AuAgCuNa2KAs2 (space group P-1)
functional: DFT (r2SCAN)
D_calc: 5.52 g/cm3
energy relative to the most stable decomposition products: -7 meV atom⁻¹
cohesive energy of the solid: 2.83 eV/atom